formula  symmetry  functional  remark  magnetization M [μ_B/atom]
Co7InN2  Fm-3m  r2SCAN meta-GGA  -  1.03
LaYO2(O2)  P2_1/m  r2SCAN meta-GGA  -  0.00
KPrCdTe3  Cmcm  r²SCAN+rVV10  4f moments left out  0.00
Ca3In2Cl8  C2/m  r²SCAN+rVV10  -  0.00